{"compound": "YNiHgGe2", "space_group": "I-4m2", "system": "+0.75% biaxial strain in the (001) plane", "method": "HSE06", "calculated bandgap [eV]": 0.00}
{"compound": "hexagonal NaBC", "space_group": "#194", "system": "+3% biaxial strain in the (0001) plane", "method": "LDA", "strain-induced change in total energy [meV/atom]": 28.68, "average in-plane stress (σxx + σyy)/2 (tensile > 0) [GPa]": 15.77}
{"compound": "cubic LiScC", "space_group": "#216", "system": "+1% uniaxial strain along [111]", "method": "PBE0", "calculated bandgap [eV]": 2.35}
{"compound": "GaAl4As3Sb2", "space_group": "R3m", "method": "HSE06", "calculated bandgap [eV]": 1.20}